DFT results

With HSE06, we obtain for NiSiS$_{3}$ (space group C2/m, no. 12) (on the lattice of PdSiS3) a calculated E$_{gap}$ of 2.39 eV.

Calculations on rubidium aluminate (space group I$\bar{4}$2d, no. 122) with MACE-MPA-0 (machine-learned potential) yield a Voigt–Reuss–Hill shear modulus of 30.04 GPa, a VRH-averaged elastic modulus E of 78.77 GPa, an elastic modulus C$_{11}$ of 147.8 GPa, an elastic modulus C$_{12}$ of 17.32 GPa, an elastic modulus C$_{13}$ of 54.28 GPa and an elastic modulus C$_{33}$ of 84.12 GPa.

With PBEsol, we obtain for Al$_{2}$IrRu$_{3}$Ti$_{2}$ (space group P4/mmm, no. 123) a formation enthalpy of -0.81 eV/atom.

With PET-MAD-S 1.6 (machine-learned potential), we obtain for L12 Ir$_{3}$Ta (at 4 GPa) a lowest zone-center optical phonon frequency (negative if imaginary) of 139.9 cm⁻¹.

Calculations on AgCsS (space group P4/nmm, no. 129) with r2SCAN yield a density of 5.366 g/cm^3, an average nearest-neighbor distance ⟨d$_{NN}$⟩ of 2.964 Å, a lattice parameter along the a axis of 4.536 Å, a lattice parameter c of 8.208 Å and an avg. NN distance at the Cs site (13 neighbors) of 3.748 Å.

Calculations on ZrAgIn (space group F-43m) with BLYP (remark: doubtful: the gap is so narrow that the bands may be crossed or inverted) yield a calculated E$_{gap}$ of 0.03 eV.

Calculations on GaAgZr (space group I4mm, no. 107) with PBEsol yield a calculated E$_{gap}$ of 0.00 eV.

Calculations on YLaSbSe (space group P2/m, no. 10) with AM05 yield a near-Fermi-level density of states (DOS, window half-width ≈ 0.4 eV) of 0.446 states/eV per atom.